Computed values

In experiments on DyFeNi4 (P6/mmm), the saturation moment per atom is 0.773 μB. DFT (PBE) gives DyFeNi4 in P-6m2 a magnetic moment of 1.45 Bohr magnetons per atom.
revPBE+U predicts that manganese monosulfide in R-3m (-0.8% strain applied along the [0001] axis) has a magnetic moment of 0.00 Bohr magnetons per atom.
DFT (PBEsol) predicts that L10 MnGa in P4/mmm has a magnetic moment of 1.20 Bohr magnetons per atom.
LAK predicts that HfMn6Sn6 in P6/mmm (+1.5% isotropic strain within the (0001) plane) has a magnetic moment of 1.53 Bohr magnetons per atom.
DFT (PBEsol) gives TiCrN2 in P3m1 a magnetic moment of 0.54 Bohr magnetons per atom.
r2SCAN+rVV10 predicts that Y2CoAlO6 in Pmm2 (at the lattice parameters of Bi2CoAlO6) has a magnetic moment of 0.40 Bohr magnetons per atom.
DFT (PBEsol) gives CdMnSeTe in P3m1 a magnetic moment of 1.25 Bohr magnetons per atom.
PBE+U predicts that Ba2Mg2MnF10 in C2/m has a magnetic moment of 0.00 Bohr magnetons per atom.